Computed values

formula  space group  theory  result  expt.
Zr6ON  P-31c  DFT-r2SCAN  absorption of a small sphere in water (400 to 700 nm) 15 μm²/μm³; absorption of a small sphere in water (700 to 1350 nm) 4.9 μm²/μm³  -
SrTiPd2  P4/mmm  DFT-r2SCAN  colour CIELAB (L*) 77; colour CIELAB (a*) 5; colour CIELAB (b*) 16; colour CIELAB (C*) 17  -
BaGdCuO2(BO3)  P4bm  r²SCAN shifted to the HSE06 gap  refractive index at long wavelengths 2.03; electronic permittivity 4.14; refractive index at 589 nm 2.12; birefringence at long wavelengths 0.266; birefringence at 589 nm 0.357; Abbe number 14  -
Pb(HF)2(AsF6)2  P-1  r²SCAN+rVV10  hole mass (at 9° from [1−10]) 4.3 m_e; hole mass (at 15° from [111]) 29 m_e; hole mass (at 18° from [11−1]) 40 m_e  -
Sr8Ag2Ga  Cm  DFT-r2SCAN  resistivity times mean free path along worst axis 76.1 ×10⁻¹⁶ Ω m²; spin polarisation of current 20 %  -
CaSnO3  P21/c  DFT-r2SCAN  elastic constant (C46) -30.4 GPa  -
TiTa5Mo6  Immm  DFT-r2SCAN  electrons per atom (filled shells, Ti 3d) 2.8; band centre from the Fermi level (filled shells, Ti 3d) -1.34 eV; electrons per atom (filled shells, Ta 5d) 3.9; band centre from the Fermi level (filled shells, Ta 5d) -2.03 eV; electrons per atom (filled shells, Mo 4d) 5.3; band centre from the Fermi level (filled shells, Mo 4d) -1.91 eV  -
H3PO3  Pna21  r²SCAN+rVV10  energy of formation -1.41 eV per atom  formation enthalpy -964 kJ/mol (298 K)
LiLuSe2  R-3m  r²SCAN + SOC  valence spin splitting 0.00 meV; valence spin splitting coefficient α 0.00 eV Å; conduction spin splitting 0.00 meV; conduction spin splitting coefficient α 0.00 eV Å  -
Ba2MgZnSb4  I-4m2  r²SCAN+rVV10  states at the Fermi level 0.12 per eV per atom  -
La4In3Sn  Pmm2  DFT-r2SCAN  bulk modulus 51 GPa  -
BiAlO3  R-3  r²SCAN+rVV10  electrons per atom (filled shells, O 2p) 5.1; band centre from the valence band top (filled shells, O 2p) -2.42 eV  -
half-Heusler LiMgBi  -  r²SCAN shifted to the HSE06 gap + SOC  refractive index at long wavelengths 3.28; electronic permittivity 10.8; refractive index at 589 nm 3.93; onset of direct absorption at 1 per μm 0.72 eV; calculated onset above band gap 0.17 eV; onset of direct absorption at 10 per μm 2.00 eV  -
YSF  C2/m  DFT-r2SCAN  field gradient Vzz (F) -4.65 ×10²¹ V/m²; field gradient's asymmetry (F) 0.12  -
Zr7Co2Pd2  Imm2  DFT-r2SCAN  absorption of a small sphere in water (400 to 700 nm) 14 μm²/μm³; absorption of a small sphere in water (700 to 1350 nm) 4.5 μm²/μm³  -
YAg6O8Cl  Fm-3m  DFT-r2SCAN  permittivity at 633 nm (ε1) 3.8; permittivity at 633 nm (ε2) 5.1  -